First-principles data

ScRh6As4 in P-6m2, #187, neutral arsenic monovacancy (9-fold site), 33-atom supercell / LDA (remark: doubtful: the average over energy may be far from the value at the Fermi level itself, and can even change the other way) / DOS within ~0.4 eV of E_F: 0.550 states/eV per atom
Ba5Ga2Al3Sn in P-6m2, #187, neutral gallium-on-tin antisite defect, 44-atom supercell / PBEsol (remark: doubtful) / DOS within ~0.4 eV of E_F: 0.503 states/eV per atom
Nb4VW3 in Cmmm / HSE06 / DOS within ~0.4 eV of E_F: 0.808 states/eV per atom / Γ-point frequency of the computational cell's topmost phonon branch: 273.1 cm^-1 / mixing energy relative to V5W3 and Nb5W3 in the Cmmm structure: 34.22 meV/atom
TaMoAs4 in Cm, #8, zirconium substituting for tantalum, 1/6 substitution / LDA / DOS within ~0.4 eV of E_F: 0.415 states/eV per atom
Sr2IrAuIn4 in Pm, #6 / LDA / DOS within ~0.4 eV of E_F: 0.478 states/eV per atom
Ca2RuZn3 in R-3m, #166, zirconium substituting for calcium, 1/8 substitution / r2SCAN / DOS within ~0.4 eV of E_F: 0.510 states/eV per atom
Ag7Cu2 in C2/m, #12, neutral silver monovacancy (site 3 of 4), 36-atom supercell / PBEsol / DOS within ~0.4 eV of E_F: 0.298 states/eV per atom
Au5CuBi in P4/mmm, #123 / PBEsol / DOS within ~0.4 eV of E_F: 0.356 states/eV per atom
TaMoSiC3 in P3m1, Ge substituting for C (next to 3 Mo and 1 Ta), 1 in 12 / r2SCAN (remark: doubtful: the average over energy may be far from the value at the Fermi level itself, and can even change the other way) / DOS within ~0.4 eV of E_F: 0.307 states/eV per atom
rock-salt NbC in Fm-3m, #225 / r²SCAN+D3(BJ)+SOC / DOS within ~0.4 eV of E_F: 0.369 states/eV per atom
Sc3Zn2Ga in P-3m1, #164, neutral zinc-on-gallium antisite defect, 36-atom supercell / optPBE-vdW / DOS within ~0.4 eV of E_F: 0.769 states/eV per atom
rutile VO2 / r2SCAN / DOS within ~0.4 eV of E_F: 0.462 states/eV per atom / spin polarization near the Fermi level: 99.58 % / largest single-site spin moment (m_max): 0.960 Bohr magnetons